First-principles data

Crystal	Space group	Case	Method	Remark	Result
hydroxylated bixbyite In2O3(111) surface with a bridging OH density of 3.4 nm⁻²	-	reaction OH* + H2O2 → OOH* + H2O (surface group's replacement), cell cross-section 1.78 nm² parallel to the surface	rev-vdW-DF2//r2SCAN+rVV10	not checked against measurements	adsorption energy before reaction (negative if bound) -1.32 eV; reaction energy (from the separated reactants to the separated products) -0.33 eV; reaction energy (from the separated reactants to the adsorbed products, before desorption) -0.95 eV; desorption energy of the gaseous product 0.62 eV
clean W(110) dosed with 14.2 F atoms per nm²	-	one impact of a neutral 15 eV Ar atom, normal-incidence trajectory aimed 0.1 Å off the highest atom (F), 0.08 Å from F at height 1.6 Å above the top and 1.37 Å from top-level W, slab at 0 K	r2SCAN molecular dynamics	one trajectory, not a mean	greatest depth of the Ar (below the host's highest atom, negative above it) -2.60 Å; closest approach of the projectile to any F atom 1.67 Å; closest approach of the projectile to any W atom 3.02 Å; greatest recoil energy of any of the slab's W atoms 3.60 eV; greatest recoil energy of any of the slab's F atoms 4.63 eV
substitutional F on the O site in amorphous In-Zn-O (In:Zn = 1:3)	-	-	DD-PBE0	a learned potential made the glass; not checked against measurements; a lower hop is often missed; one hop doesn't show how mobile it is	standard deviation over sites of the lowest single-hop barrier (charge +1, F moves to another place) 0.49 eV
reaction Al(C2H5)* + H* → Al* + C2H6* on Al/Cu-terminated η2-CuAl(001) (axes b < c < a)	-	-	harmonic transition-state theory on r2SCAN+rVV10//rev-vdW-DF2	the same calculation in rev-vdW-DF2 missed its lab check on barriers; a lower minimum lies just before the saddle	log10 of the forward rate constant in s⁻¹ (200 °C, per site at unit coverages) 0.6; log10 of the forward rate constant in s⁻¹ (300 °C, per site at unit coverages) 2.7; log10 of the forward rate constant in s⁻¹ (400 °C, per site at unit coverages) 4.2
orthorhombic Hf0.5Zr0.5O2 between TiN(111) electrodes	-	Zr atom (bonded to 4 O at 2.08 to 2.35 Å and 1 Ti at 3.72 Å; 1.9 Å from the defect's centre; 2.8 Å into the orthorhombic Hf0.5Zr0.5O2 from the electrode's outer plane that the polarization points towards) at an O vacancy (4.4 Å into the orthorhombic Hf0.5Zr0.5O2 from the electrode's outer plane that the polarization points towards) in a stack	PBEsol ΔSCF on r2SCAN geometries	atoms' shifts narrowly missed their lab check; one small model of the interface; the stack's own moments are left out; a final state screened by an electron from the metal, up to 1 eV under the poorly screened one; the oxide's binding energies are probably too high	difference of the Zr 3d binding energy from that of gaseous ZrF4 (the solid's counted from the Fermi level, and the gas's from the vacuum level) -10.31 eV
RhO(cod) adsorbed on Rh(100)	-	cod: 1,5-cyclooctadiene	r2SCAN+rVV10//rev-vdW-DF2	the same calculation in rev-vdW-DF2 missed its lab check	formation energy (against Rh(s), CH4(g), H2O(g) and H2(g)) 7.19 eV
C1 Si1	P63mc	Si replacing C at the Si-core Frank partial of vacancy type, 4H polytype, b = 1/4[0001], line direction ⟨11-20⟩, fault plane (0001), lowest-energy core found, one defect every 12.3 Å along the line	DFT (r2SCAN)	-	distance from Si to its nearest atom (in the bulk, charge 0) 2.15 Å; Löwdin charge of Si (in the bulk, charge 0) -0.21 e; relaxation volume (in the bulk, charge 0) 15.7 Å³
Hf1 O4 Zr1	Pc	W(Hf)–H(i), polar orthorhombic phase, Hf and Zr in alternate (001) planes, charge -2, spin 1/2, about C1 symmetry, nucleus: W with 1 H at 1.71 Å, 6 O at 2.06 to 2.29 Å and 1 Zr at 2.91 Å, part of the defect and with the most spin	PBEsol on HSE06 geometries	transition-metal guests' couplings missed their lab check; much of the isotropic part may be the PAW potential's error; the PAW potential made test molecules' isotropic parts too large; the orbital term is left out, and may be large; the isotropic part lacks core polarization	isotropic ¹⁸³W hyperfine coupling a -63.4 MHz
AbA–BcB stacking of bilayer WSSe with its S-W-Se sheets in S-to-S contact	-	1 GPa pressure applied perpendicular to the layers, first letter is the lowest site, anion sites in capitals	DFT (LDA)	not checked against measurements	valence band maximum relative to the vacuum above -4.625 eV; conduction band minimum relative to the vacuum above -3.748 eV
bare Ta(110) substrate	-	ordered monolayer of the thiol C18H38S (R-SH → RS* + ½ H2, R = octadecyl)	r2SCAN+rVV10 on rev-vdW-DF2 geometries	not checked against measurements; a small difference, which magnifies errors	reaction energy per added molecule (on going from 3.72 to 4.35 per nm², negative if favourable) -3.7 eV; reaction energy per added molecule (on going from 4.35 to 5.21 per nm², negative if favourable) -3.7 eV
the reaction MoO2Cl2(g) + 10 SiHCl3(g) → MoSi2(s) + 8 SiCl4(g) + 3 H2(g) + 2 H2O(g)	-	-	RPBE//rev-vdW-DF2	this method missed its lab check, putting depositions too far uphill	electronic reaction energy -1.25 eV; reaction free energy with each gas at 1 bar (200 °C) -1.30 eV; reaction free energy with each gas at 1 bar (300 °C) -1.34 eV; reaction free energy with each gas at 1 bar (400 °C) -1.39 eV
gas-phase dissociation La(NH2)(OiPr)2 → La(OiPr)2 + NH2	-	-	r2SCAN-D4//ωB97X-D3(BJ)	not checked against measurements	bond dissociation energy at 0 K 3.61 eV
wurtzite GaN	P63mc	B(Ga)–V(N), spin magnetic moments of 1 and 0 μB in charge states +2 and +1, respectively, metastable in charge state +1	DFT (r2SCAN)	one charge is never the lowest (negative U); such barriers missed their lab check, and real ones can be far lower	classical capture barrier from the configuration-coordinate curves (electron capture at charge +2) 0.49 eV; classical capture barrier from the configuration-coordinate curves (hole capture at charge +1) 0.16 eV
MgO(100) (clean surface)	-	N atom (bonded to C and W) of intact adsorbed W(NtBu)2(NMe2)2, 0.57 nm⁻² coverage	r2SCAN ΔSCF on r2SCAN+rVV10 geometries	not checked against measurements	initial-state part of the N 1s shift (relative to N bonded to C and W in gaseous W(NtBu)2(NMe2)2) 0.31 eV
atomic B on the Si-terminated PtSi(011) surface	-	axes b < a < c, 1.3 B atoms/nm², most stable site	rev-vdW-DF2	metastable, as a structure with a displaced host atom lies lower	largest displacement of a host atom 0.17 Å; strain energy of the host lattice 0.23 eV
Ga+La co-substituted rocksalt AlN (cation-site fractions: 4.17% Ga, 4.17% La)	-	fully relaxed Al44Ga2La2N48 supercell, one special quasi-random structure	HSE06 on r2SCAN+rVV10 geometries	this method missed its lab check	calculated band gap (counting any defect levels) 4.94 eV